First-principles data

Crystal  Space group  Theory  Mean atomic volume [Å^3/atom]
IrNiSn4  P4/mmm  r2SCAN+rVV10  20
Fe$_2$Pt$_4$Ni$_3$  C2/m  PET-OMat-S (machine-learned potential)  13